Crystal & Space group & Case & Method & Remark & Electron affinity χ [eV] & expt. \\
\hline
Ti2PtSi2 & P4/mbm & (100) surface, 6.2 Å film & MGGAC & - & 4.10 & - \\
Ga$_{4}$In$_{2}$Te$_{5}$Se & - & neutral Se$_\text{Te}$ center (site 5 of 5) in a sheet, calculated in a cell of 36 atoms & EV93 & doubtful & 3.11 & - \\
calcium silver gold arsenide Ca$_{2}$AgAuAs$_{2}$ & - & (11$\bar{2}$0) thin film, thickness: approx. 9 Å & r²SCAN & - & 3.53 & - \\
Ga$_{3}$In$_{5}$Te$_{2}$Se$_{6}$ & Cm & two-dimensional crystal, layer count 1 & r²SCAN+D3(BJ) & doubtful & 4.00 & - \\
SnCd$_{4}$S$_{4}$Se (11$\bar{2}$0) & R3m & 3.9 Å slab & GGA-PBEsol & - & 3.74 & - \\
HfPtSe2Te2 & Cm & sheet, 1 layer & r²SCAN+D3(BJ)-ATM & doubtful & 4.70 & - \\
Ga$_{4}$HgSb$_{4}$Te (11$\bar{2}$0) & R3m & 8.7 Å slab & r²SCAN & - & 4.04 & - \\
rubidium cadmium oxide Rb$_{2}$CdO$_{2}$ & Pbcn & (001)-oriented surface, 12.6 Å slab & GGA-PBEsol & - & 1.70 & - \\
titanium oxide TiO$_{2}$ & Pnma & (001)-oriented surface, 9.0 Å slab & r²SCAN & - & 3.88 & TiO2 (rutile, P42/mnm): electron affinity = 3.9 eV (approximate) \\
CdGeTeO$_{6}$ (11$\bar{2}$0) & P312 & 5.1 Å slab & HISS & - & 5.50 & - \\
calcium ruthenium hydride Ca$_{2}$RuH$_{6}$ & Fm$\bar{3}$m & (111)-oriented surface, 12.3 Å slab & r²SCAN & - & 1.24 & - \\
SrHN & Cmcm & (001) surface, 8.1 Å film & mBEEF & - & 1.45 & - \\